Co interstitial within a freestanding 2H-MoSe2 monolayer was studied in rev-vdW-DF2, where its thermodynamically stable charge state with the Fermi level at mid-gap equals 0.00 e.
Within r²SCAN+rVV10//rev-vdW-DF2, SiClI3 adsorbed on the Si-terminated HfSi(210) surface (b < c < a) (remark: the same calculation in rev-vdW-DF2 missed its lab check on binding energies; an adsorbate has partly split; a pose with a barely broken bond is lower; some starts fell apart, so it may be short-lived) is found to have a free energy of adsorption with harmonic vibrational contributions at 200 °C and 10 Pa of -1.55 eV, a free energy of adsorption with harmonic vibrational contributions at 300 °C and 10 Pa of -1.29 eV and a free energy of adsorption with harmonic vibrational contributions at 400 °C and 10 Pa of -1.03 eV.
An In atom (neighbours O at 2.12, 2.14, 2.16, 2.18 and 2.63 Å; H at 1.92 Å; nearest metal Ga at 3.11 Å; 1.92 Å from the defect) at interstitial H (charge -1; as H on metal; nearest metals In at 1.9 Å, In at 2.0 Å, Ga at 2.8 Å, Ga at 3.0 Å and In at 3.1 Å) in amorphous InGaZnO_x (In/Ga/Zn molar ratio 10/1/1) was studied in r2SCAN (remark: not checked against measurements; a learned potential made the glass; usually not the lowest form at this charge; without the cell's charged background, about 0.2 eV higher per unit of positive charge; with the core hole its sign may differ), where its initial-state contribution to the In 1s binding energy shift from the average over In atoms in the defect-free film equals 0.33 eV and its initial-state ΔBE(In 1s) vs. the same atom without the defect equals 0.12 eV.
The reaction In(OCH3)2* + F* → In vacancy + InF(OCH3)2(g) at a top In atom (originally bonded to 6 F) on InF3 (01-12) (1.17 nm² cell) was studied in rev-vdW-DF2//r²SCAN+rVV10 (remark: not checked against measurements), where its desorption energy of the volatile etch product equals 4.59 eV.
HOAc on a clean TiN(100) surface (coverage 0.86 per nm², intact) was studied in vdW-DF2 (remark: the same calculation in r2SCAN+rVV10 missed its lab check), where its binding energy to the surface (negative if bound) equals -0.92 eV.
The reaction O-H* + Ru(PhEt)(Et-chd) → O-Ru(Et-chd)(PhEt·H)* (Ru(PhEt)(Et-chd) = (1-ethyl-1,4-cyclohexadiene)(ethylbenzene)ruthenium) on amorphous Ta2O5 with 4.7 OH per nm² (1.27 nm² cell) was studied in r²SCAN+rVV10 (remark: this method missed its lab check on barriers; a lower path may exist; one patch of a glass that a learned potential made; the slab has a lower form), where its Ea from the adsorbed state equals 1.16 eV and its ETS relative to the separated reactants equals -0.32 eV.
Within r2SCAN, an O vacancy occupied by a single H atom in a-In2O3 (charge -1, with H bonded to In at 1.76 Å, and 2.83 Å from the nearest O) (remark: a learned potential made the glass; this method's wavenumbers just missed their lab check) is found to have a highest hydrogen mode frequency, harmonic of 1669 1/cm and a Bader charge of H of -0.41 e.
Within r²SCAN+rVV10, the reaction P=O + H2O → P(OH)-OH of one molecule with one P=O bond in BPSG with an atomic ratio B:P:Si = 3:2:14 (modeled as Si28B6P4O75) (at one 1.45 Å bond picked for a low transition state, with the attacked P bonded to 4 O, and the double bond's O to 1 P, at the transition state) (remark: the glass is a bond-switching model; other bonds change too; the highest of 2 saddles; a higher saddle may lie on the way) is found to have a net atomic charge on the attacked P (Bader) of 3.76 e, an AIM charge on the O of the double bond of -1.37 e, an AIM charge on the oxygen atom from the reactant molecule of -1.43 e and a transferred-H Bader charge of 0.65 e.
The model's 51 O atoms bonded to three Al in the amorphous Al2O3 in a stack of a-HfO2/a-Al2O3 stack was studied in PBEsol on HSE06 geometries (remark: atoms' shifts narrowly missed their lab check; one small model of the interface; the band offset between the layers probably has the wrong sign), where its average initial-state O 1s core-level shift relative to the mean binding energy inside the amorphous HfO2 equals -0.14 eV, its minimum initial-state ΔBE(O 1s) vs. mean line in the a-HfO2 interior equals -1.02 eV and its highest initial-state contribution to the oxygen 1s binding-energy shift relative to the mean line inside the a-HfO2 equals 0.67 eV.
Within ωB97X-D3(BJ), gaseous ReO3F⁺ (doublet, cation of: fluorotrioxorhenium) is found to have a Re partial atomic charge (Hirshfeld) of 1.21 e, a minimum Hirshfeld charge on a single O atom of -0.09 e, a maximum Hirshfeld partial charge among the O atoms of 0.03 e, a F partial atomic charge (Hirshfeld) of -0.06 e, an integrated spin density on the Re atom (Hirshfeld partitioning) of -0.07 and a lowest Hirshfeld spin population on a single O atom of 0.11.
Within scalar-relativistic r²SCAN, a single gas-phase pair of neutral Zr and Os atoms (lowest electronic state found, classical scattering by the repulsive part of the potential, by centre-of-mass energy) (remark: not checked against measurements) is found to have a diffusion cross section at 100 eV of 4.70 Å², a diffusion cross section at 300 eV of 3.23 Å², a diffusion cross section at 1000 eV of 1.92 Å² and a diffusion cross section at 3000 eV of 1.07 Å².
Within ωB97M-V//r²SCAN+rVV10, the reaction HfI3* + F* + HI(g) → HfI4* + HF(g) at a top Hf atom (originally bonded to 6 F) on amorphous HfF4 (1.39 nm² cell) (remark: not checked against measurements; a state may be metastable; one site of one small amorphous model) is found to have a ligand-uptake reaction energy of 1.10 eV.